Calculated properties

Calculations on Ti on Mg's site in MgZnSe2 (P-4m2) (an ordered alloy) with DD-RSH-CAM yield a nearest-neighbour Ti–Se distance, charge state +2 of 2.39 Å, a distance of the Ti atom from the lattice site, charge +2 of 0.01 Å, a nearest-neighbour Ti–Se distance, charge state +1 of 2.49 Å, a distance of the Ti atom from the lattice site, charge +1 of 0.01 Å, a nearest-neighbour Ti–Se distance, charge state 0 of 2.59 Å and a distance of the Ti atom from the lattice site, charge 0 of 0.00 Å.